Computed values

Mo1 O5 Sr2 (space group No. 107)
functional: MACE-MPA-0+D3(BJ) (machine-learned potential)
remark: without LO-TO splitting
highest-frequency Γ mode without LO–TO splitting: 915 1/cm

Ce2 Cu1 O4 (space group No. 139)
functional: MACE-MPA-0 (machine-learned potential)
remark: without LO-TO splitting
highest-frequency Γ mode without LO–TO splitting: 491 1/cm

Ba1 Cu1 Si2 (space group No. 63)
functional: HSE06
remark: without LO-TO splitting
highest-frequency Γ mode without LO–TO splitting: 372 1/cm

Bi1 Ge2 Mg2 Sb3 (space group No. 5)
functional: PET-MAD-S 1.6 (machine-learned potential)
remark: without LO-TO splitting
highest-frequency Γ mode without LO–TO splitting: 262 1/cm

cubic YSn3
functional: r²SCAN
remark: without LO-TO splitting
highest-frequency Γ mode without LO–TO splitting: 148 1/cm

Mg1 Ni4 Sb2 (space group No. 166)
functional: MACE-MPA-0 (machine-learned potential)
remark: doubtful: it relaxed to a cell whose proportions differ from the given one's by over 8%; without LO-TO splitting
highest-frequency Γ mode without LO–TO splitting: 205 1/cm

In3GaP4 (space group Amm2), +2.25% biaxial strain in the (001) plane, other dimensions held
functional: r²SCAN
remark: without LO-TO splitting
highest-frequency Γ mode without LO–TO splitting: 327 1/cm

Ba1 Ga1 O8 P2 (space group No. 12)
functional: MACE-MPA-0 (machine-learned potential)
remark: without LO-TO splitting
highest-frequency Γ mode without LO–TO splitting: 957 1/cm

Ge6 S5 (space group No. 12)
functional: PET-OMat-S (machine-learned potential)
remark: without LO-TO splitting
highest-frequency Γ mode without LO–TO splitting: 247 1/cm

Br2 C1 Se4 (space group No. 33), at p = 0.5 GPa
functional: rVV10
remark: without LO-TO splitting
highest-frequency Γ mode without LO–TO splitting: 833 1/cm

Na2 O4 Sb1 Y1 (space group No. 10)
functional: MACE-MPA-0 (machine-learned potential)
remark: without LO-TO splitting
highest-frequency Γ mode without LO–TO splitting: 458 1/cm

Cs1 Sb2 Tl1 Zn2 (space group No. 164)
functional: MACE-MPA-0 (machine-learned potential)
remark: without LO-TO splitting
highest-frequency Γ mode without LO–TO splitting: 184 1/cm